DFT results

## hexagonal boron nitride, (V(N) + B(N)) complex
DFT (r2SCAN) results
remark: B_N–v_N(-1) has rearranged away from the named sites
binding energy E_b for B(N)′ + V(N)^× → (B(N)-V(N))′ (energy cost of separating the pair): 1.77 eV

## monoclinic Sc6CN2 (C2/m), V(Sc)^× center, Sc-rich chemical potentials, position 4i, (x, y, z) = (0.17, 0, 0.57)
DFT (r2SCAN) results
E_form: 2.9 eV

## θ-aluminum(III) oxide (C2/m), Ga(i) migration, charge state +1
DFT (r2SCAN) results
migration energy along [0 1 0]: 0.58 eV
upper bound to the energy barrier for 2D migration in the (0 0 1) plane: 2.32 eV
upper bound on the 3D migration barrier: 2.35 eV

## CdSiAsP (I212121), As on P's site, in the growth that favours it most
r²SCAN with HSE06 band edges results
formation energy for E_F in the middle of the band gap: 0.03 eV

## CdZn3S4 (P-43m), Cr on Zn's site, in the growth that favours it most
r²SCAN with HSE06 band edges results
remark: further charges may be stable
formation energy for E_F in the middle of the band gap: 0.86 eV

## orthorhombic strontium metaborate (Pbcn), Cl(O) center, Wyckoff position 8d at (0.09, 0.24, 0.59)
DD-RSH-CAM results
trap level E_t − E_v (-/+): 6.53 eV
trap depth E_c − E_t (-/+): 2.84 eV

## monoclinic lanthanum orthoantimonate (P21/c), (001) slab, top layer O, then LaO, from the bulk band edges
hybrid DFT (HSE06) results
E_vac − E_CBM: 1.8 eV

## diamond-cubic elemental silicon, Na(i) migration, charge state +1
CCSD(T) embedded in RPA+ results
E_m (3D): 1.21 eV

## hexagonal YPdIn (P-62m), (11-20) slab, top layer 2 Y, then In
DFT (r2SCAN) results
work function: 3.5 eV

## tetragonal AgCd2AlS4 (I-42m), Cd(Ag) center, growth conditions most conducive to defect formation
r²SCAN with HSE06 band edges results
energy of formation for net charge +1 with the electron chemical potential at the VBM: -1.31 eV
energy of formation for net charge 0 with the electron chemical potential at the VBM: 1.12 eV

## LaRuSi2 (P21/m), (100) surface, ending in La over Si
DFT (r2SCAN) results
scalar surface stress ½ Tr f (positive if tensile): 1.3 N/m

## trigonal NiBi2 (P-3m1)
r²SCAN+rVV10 results
layer strain upon isolation from the bulk: 1.0 %
basal spacing of the crystal: 5.38 Å
d_min (interlayer, atom to atom): 3.62 Å

## ThCr2Si2-type BaRh2As2 (I4/mmm), (001) slab, top layer a half-occupied layer of Ba, then As
DFT (r2SCAN) results
scalar surface stress ½ Tr f (positive if tensile): 0.7 N/m

## Dy2O3 (Ia-3), As on Dy's site, site 8a at 0 0 0
DD-RSH-CAM results
remark: 4f levels left out
trap level E_t − E_v (0/2+): 3.33 eV
trap depth E_c − E_t (0/2+): 3.58 eV
trap level E_t − E_v (2-/0): 5.51 eV
trap depth E_c − E_t (2-/0): 1.40 eV

## trigonal MgZnO2 (P3m1), (11-20) slab, top layer MgZnO2, then MgZnO2
DFT (r2SCAN) results
surface relaxation Δz of the outer Mg atoms (relative to the slab center, outward positive): -0.08 Å
surface relaxation Δz of the outer Zn atoms (relative to the slab center, outward positive): -0.28 Å
surface relaxation Δz of the outer O atoms (relative to the slab center, outward positive): -0.02 Å

## orthorhombic ZnBeTe2 (Pmn21), Zn(Be) center, growth conditions most conducive to defect formation
r²SCAN+rVV10 with HSE06 band edges results
formation energy for E_F in the middle of the band gap: -0.01 eV